beta-Si3N4 (P63/m), C on N's site next to a vacancy of N, on the N site with 3 Si neighbours at a mean 1.73 Å and the N site with 3 Si neighbours at a mean 1.74 Å, net spin 0 μB at charge 0 and 1 μB at charge -1 by DD-r²SCAN => E(0/-) - E_VBM 4.06 eV, E_CBM - E(0/-) 2.89 eV
gas-phase reaction CH3CH2NH2 → C2H4 + NH3 by transition-state theory on ωB97M-V//PBE0-D3(BJ) with Lindemann falloff (remark: this method missed its lab check on main-group rates) => log₁₀ of the unimolecular rate constant k_uni (s⁻¹) at 300 °C in 100 Pa of N₂ -12.4
monoclinic HfO2 (P21/c), Sr on Hf's site next to W on Hf's site, charge -2, spin 1, about C1 symmetry, nucleus: Hf with 7 O at 1.95 to 2.35 Å, 3.43 Å from the atom with the most spin by DD-PBE0 on HSE06 geometries (remark: hardly checked against measurements for such a metal; the isotropic part lacks core polarization) => Hf-177 isotropic HFCC 4.57 MHz, ¹⁷⁷Hf anisotropic hyperfine parameter b (A∥ = a + 2b) 0.48 MHz
clean Mo(110), band of the bend of CH bonded to two C and Ru (mixed with the C-C stretch of CH bonded to two C and Ru; the highest in wavenumber of 6 such; 2 modes per cell) at the reacting site after the step RuCp2 → Ru(C5H5)* + C5H5*, 1.1 nm² cell by DFT (PBEsol) (remark: not checked against measurements; the product may have lower forms) => absolute IR intensity A per cell (E-field perpendicular to the surface) 0.0 km/mol
Hf₂Si (#140), C on Si's site near Si on Hf's site by DFT (r2SCAN) => defect relaxation volume (192-site supercell) -14.6 Å^3, shortest defect–Si distance 2.09 Å
a free-standing (0001) film of 7 cation layers cut from wurtzite (P63mc) AlN, 2×2 cell, with 3 × (OH⁻ added on the positive face and H⁺ added on the negative face), doped with 1 La for Al per 33 Å² cell, dopants in the outermost cation layer at the polarization's positive face by one-shot HSE06 on r²SCAN+rVV10 orbitals and geometries (remark: not checked against measurements; includes a lasting rearrangement of the host; sensitive to the arrangement of H; the k-mesh can miss a band edge) => IP of the P+ surface 5.22 eV, IP on the negative side of the polarization 4.11 eV, EA (positive polar face) 1.93 eV, electron affinity (negative polarization face) 0.82 eV, computed E_gap (counting any surface states) 3.3 eV
atomic H adsorbed on Ni/Si-terminated NiSi(111) precovered with 5.2 CH3 per nm², 1.16 nm² cell by rev-vdW-DF2 => Bader charge on the adsorbate (net) -0.47 e, Δφ on adsorption -0.02 eV, wavenumber of the stiffest harmonic adsorbate mode 1408 cm^-1
bare Ir(111), ordered monolayer of the phosphonic acid C12H11O3P (R-PO(OH)2 → RPO3H* + ½ H2, R = biphenyl-4-yl), 5.24 molecules per nm², 2 per cell by rev-vdW-DF2 (remark: not checked against measurements; a thicker slab probably binds a little more strongly) => SAM formation energy per molecule vs the unfunctionalized surface and gas-phase precursor (negative if exothermic) -1.76 eV, area-normalised energy of reaction between the uncoated substrate and the vapour (negative when exothermic) -9.2 eV/nm²
zincblende AlAs, Be incorporated on the Al sublattice complexed with Be incorporated on the Al sublattice (Be_Al–Be_Al), in its lowest form at each charge by hybrid DFT (HSE06) (remark: the pair may not be bound; not checked against measurements) => change in defect formation energy at -1.5% volumetric strain under hydrostatic deformation, charge state -2, Fermi level at the VBM -156 meV, change in defect formation energy at +1.5% volumetric strain under hydrostatic deformation, charge state -2, Fermi level at the VBM 144 meV, formation energy relative to the unstrained crystal at -2% biaxial strain in the (001) plane, most stable orientation, defect charge -2, Fermi energy at the valence band edge -368 meV, formation energy relative to the unstrained crystal at +2% biaxial strain in the (001) plane, most stable orientation, defect charge -2, Fermi energy at the valence band edge -54 meV, formation energy at -1% strain under [110] uniaxial stress relative to the unstrained crystal, charge state -2, energetically most favourable orientation, Fermi level at the valence band maximum -176 meV, formation energy at +1% strain under [110] uniaxial stress relative to the unstrained crystal, charge state -2, energetically most favourable orientation, Fermi level at the valence band maximum -13 meV
tetragonal P4mm KNbO₃(001) ferroelectric capacitor with Pt(001) electrodes under short-circuit boundary conditions, 16 cation planes thick, ending in NbO2 below and KO above, fcc Pt strained to fit the film, abrupt single-domain model, polarized toward the top interface, reached by spontaneous reversal from the opposite polarity, planes counted from the interface that the polarization points away from by r²SCAN+rVV10 (remark: not checked against measurements) => out-of-plane polar cation–anion displacement in cation layer 7 0.16 Å, out-of-plane polar cation–anion displacement in cation layer 8 0.11 Å, out-of-plane polar cation–anion displacement in cation layer 9 0.16 Å, out-of-plane polar cation–anion displacement in cation layer 10 0.11 Å, out-of-plane polar cation–anion displacement in cation layer 11 0.16 Å, out-of-plane polar cation–anion displacement in cation layer 12 0.11 Å
amorphous SiBCN with 8% H (modelled as Si28B24N54C8H10), reaction Si-C + CH3OH → Si-OCH3 + H-C of one molecule with one Si-C bond, at one 1.9 Å bond picked as typical, with the attacked Si bonded to 3 N and 1 C, and the leaving C to 2 B and 2 Si at angles of 99°, 107° and 119° to the bond by r²SCAN on r²SCAN+rVV10 geometries (remark: the same calculation in r2SCAN+rVV10 missed its lab check on reaction energies; the glass is a bond-switching model; this glass's gap and easiest reactions may be those of defects) => reaction energy relative to the gas-phase molecule and the pristine glass (negative = exothermic) 4.57 eV
H-covered Si(001)-2×1, reaction Si(SiH3)4(g) + H* → Si(SiH3)3* + SiH4(g) (exchange with a surface group; the two bonds swap partners) at a surface Ge atom next to Si, 2.36 nm² cell by ωB97M-V//r²SCAN+rVV10 (remark: not checked against measurements) => adsorption energy before reaction, E(adsorbed) − E(separated) -0.72 eV, reaction energy from separated reactants to separated products -0.87 eV